tantalum in Im-3m, N–vacancy complex, exposed to NH3 and H2 at 1 bar each, equilibrium vacancy population, compound formation suppressed; RPBE on rescaled r²SCAN geometries (remark: not checked against measurements); base-10 logarithm of the solid solubility of nitrogen at 100 °C in atoms per matrix atom: -9.7; base-10 logarithm of the solid solubility of nitrogen at 400 °C in atoms per matrix atom: -4.2
dissociation of adsorbed Al(CH3)3I into adsorbed Al(CH3)2I and CH3 on the (101) surface of θ-CuAl2, Al/Cu-terminated; harmonic transition-state theory on rev-vdW-DF2 (remark: this method missed its lab check on barriers; an adsorbate has partly split); 300 °C reverse rate constant per site at unit coverages, log10(k/s⁻¹): 1.9